Computed values

1. P42/nmc tetragonal ZrO₂ containing 3.12% zinc and 3.12% molybdenum on the metal sites, σ = 0, single SQS configuration, Zr₃₀ZnMoO₆₄: DFT (LDA) (remark: not checked against measurements) average ion-clamped dielectric constant ε∞ 5.66
2. tetragonal (P42/nmc) HfO2 with Si on 3.12% of the cation sites and uncompensated vacancies on 3.12% of the O sites, stress-free, one quasi-random Hf31SiO62 cell: hybrid DFT (HSE06) (remark: not checked against measurements; the tetragonal cell is distorted, and is tetragonal only on average; the cell is held, and may deform if free) average ion-clamped dielectric constant ε∞ 4.65